Calculated properties

rhombohedral La4ZnAl2(10-11) surface (R-3m, #166), 8.9 Å thick film by DFT-PBEsol => work function 3.05 eV
HfZr3S4Se4 (P1) by HSE06+D3(BJ) => computed widest gap near the Fermi level 1.203 eV, computed gap between filled and empty levels 1.203 eV
monoclinic Ca2ScMoO6 (C2/m, #12), vanadium-on-Mo substitution, 1-in-4 replacement by HISS => net spin moment of the cell 3 μB, largest spin moment on one atom 0.855 μB
hexagonal Mn3Al9Si (P63/mmc, #194), Zn-on-Al substitution (13-fold site), 1-in-18 replacement by SOGGA11 (remark: doubtful) => substitution energy 0.16 eV
tetragonal Mg14AgIn (P4/mmm, #123), neutral missing Mg atom (site 4 of 5), 32-atom simulation cell by DFT-HSE06 => density of states within about 0.4 eV of the Fermi level 0.400 states/eV per atom
Hf2SnGeO8 (Pmmm), F substituting for O (next to 1 Hf and 2 Sn), 1 in 24 by r2SCAN+rVV10 => computed widest gap near the Fermi level 2.288 eV, computed gap between filled and empty levels 0.000 eV
tetragonal MgPtIn(100) surface (I4mm, #107), 12.1 Å thick film by BEEF-vdW => work function 4.18 eV
monoclinic Ge11Si5 (Cm, #8), neutral missing Ge atom (site 8 of 11), 48-atom simulation cell by DFT (LDA) (remark: doubtful) => net spin moment of the cell 0.003 μB, largest spin moment on one atom 0.000 μB
InGa3P2Sb2 (P-4m2), Ge substituting for Ga (next to 4 Sb), 1 in 12 by DFT-PBEsol => computed gap between filled and empty levels 0.000 eV
tetragonal CsRbSn4Br10 (I422, #97) by DFT-HSE06 => density 4.314 g/cm³, mean distance to the nearest neighbour 2.900 Å, lattice constant a 8.548 Å, lattice constant c 15.72 Å, mean distance from Rb to its 10 nearest neighbours 3.757 Å, mean distance from Cs to its 10 nearest neighbours 3.809 Å
monoclinic AuAsTe (C2/m, #12) by DFT-r2SCAN => lattice constant a 11.81 Å, lattice constant b 3.858 Å, lattice constant c 6.962 Å, density 8.623 g/cm³, mean distance to the nearest neighbour 2.555 Å, β of the conventional cell 104.1 °
tetragonal TaCo4Ga3(100) surface (I4/mmm, #139), 4.1 Å thick film by DFT-r2SCAN => surface energy 1.91 J/m²
ilmenite-type magnesium titanate(10-11) surface, 12.5 Å thick film by HISS (remark: doubtful: it includes the strain energy of another functional's geometry) => surface energy 1.51 J/m²
cubic PuRu3C (Pm-3m, #221) by WC => density of states within about 0.4 eV of the Fermi level 1.668 states/eV per atom, spin polarisation near the Fermi level 73.74 %, largest spin moment on one atom 4.253 μB
tetragonal SnSiGe2 (P-4m2, #115) by r2SCANh => computed widest gap near the Fermi level 0.384 eV, computed gap between filled and empty levels 0.384 eV
rhombohedral La8As5S3 (R-3m, #166), neutral La self-interstitial, 32-atom supercell, referenced to the pure elements by OFR2 (remark: doubtful: it includes the strain energy of another functional's geometry) => formation energy 3.44 eV
BaNiCu2 (R-3m), (11-20) surface, 4.2 Å film by r2SCAN+rVV10 => work function 3.42 eV
hexagonal ScPdGa(10-10) surface (P-62m, #189), 12.6 Å thick film by DFT-PBEsol => density of states within about 0.2 eV of the Fermi level 0.691 states/eV per atom
orthorhombic Si4C3Ge (Pmn21, #31), neutral missing Si atom (next to 3 C), 32-atom supercell, referenced to the pure elements by DFT-r2SCAN => formation energy 1.02 eV
monoclinic CaWO4 (calcium tungstate) (P2/c, #13), (010) surface, 11.5 Å thick film by revTPSS (remark: doubtful: it includes the strain energy of another functional's geometry) => surface energy 0.39 J/m²
rhombohedral BaSrTl2I6 (R3, #146) by SevenNet-l3i5 (machine-learned potential) => formation energy -1.43 eV per atom
orthorhombic Al8P7As (Amm2, #38), Hg-on-Al substitution (site 6 of 6), 1-in-16 replacement by r2SCAN+rVV10 => substitution energy 2.65 eV
orthorhombic Mo2W6Cr (Immm, #71) by PET-OMat-S (machine-learned potential) => formation energy 0.03 eV per atom
hexagonal FeB2 (iron diboride) (P63/mmc, #194), (10-10) surface, 9.6 Å thick film by AM05 => magnetic moment 0.08 μB per atom